DFT results

Task: estimate the mBEEF result for MnGa<sub>2</sub>Al<sub>6</sub> (P-62m) (+2% uniaxial strain along [0001], other dimensions held) (remark: doubtful).
Answer: electronic density of states near the Fermi level (within about 0.2 eV) 0.327 states/eV per atom

Q: What does DFT (LDA) give for HfTi<sub>3</sub>C<sub>3</sub>Si (R3m)?
A: The electronic density of states near the Fermi level (within about 0.2 eV) is 0.290 states/eV per atom.

Task: estimate the DFT (r2SCAN) result for BaY<sub>2</sub>FeO<sub>6</sub> (R-3).
Answer: electronic density of states near the Fermi level (within about 0.2 eV) 0.467 states/eV per atom and spin polarization around the Fermi energy 100 %

Q: What does r²SCAN-L give for RuAu<sub>2</sub>O<sub>5</sub> (I4mm) (on the lattice of RuCu2O5)?
A: The electronic density of states near the Fermi level (within about 0.2 eV) is 0.446 states/eV per atom.